Simulation summary

Crystal  System  Theory  Remark  Result
CH$_2$ on Al/Rh-terminated RhAl(110)  -  optB88-vdW//rev-vdW-DF2  the same calculation in rev-vdW-DF2 missed its lab check  E$_f$ (vs. CH$_4$(g), H$_2$(g)) 1.34 eV
NH adsorbed on Rh(111) precovered with 4.0 C per nm²  1.01 nm² cell  rev-vdW-DF2  this method missed its lab check on clean surfaces; the layer rearranges into a higher form than its reference, and a lower one may exist  E$_f$ (vs. NH$_3$(g), H$_2$(g)) 0.08 eV; adsorption energy penalty vs. the clean surface (positive = weaker binding) 0.33 eV